Computed values

HSE06 (partly with r2SCAN force constants) + T-matrix and Boltzmann transport run on 3C-SiC (F-43m), Mg on C's site, charge +1, 1 unpaired electron, Mg relaxed off the site, like an interstitial beside a vacancy, no free-carrier scattering, 1e20 defects/cm³ (remark: the same calculation in r2SCAN missed its lab check on dopants that give free carriers; the defect's scattering is probably a little low; leaves out scattering by the defect's spin or reorientation; rough, as its electronic state depends on the k-points) finished: defect contribution to the mean phonon scattering rate at 2 THz = 1.7 ns⁻¹, defect contribution to the mean phonon scattering rate at 3 THz = 33 ns⁻¹, defect contribution to the mean phonon scattering rate at 4 THz = 210 ns⁻¹, defect contribution to the mean phonon scattering rate at 6 THz = 250 ns⁻¹, defect contribution to the mean phonon scattering rate at 8 THz = 210 ns⁻¹, defect contribution to the mean phonon scattering rate at 12 THz = 190 ns⁻¹